First-principles data

DFT-r2SCAN gives Sc₃N₂ (#164) ((0001) biaxial strain, ε = +0.5%) (remark: without LO-TO splitting) a highest Γ-point phonon frequency of 535 cm^-1.
DFT-r2SCAN gives Nb₅Cr (#65) ((010) biaxial strain, ε = -2.4%) (remark: without LO-TO splitting) a highest Γ-point phonon frequency of 250 cm^-1.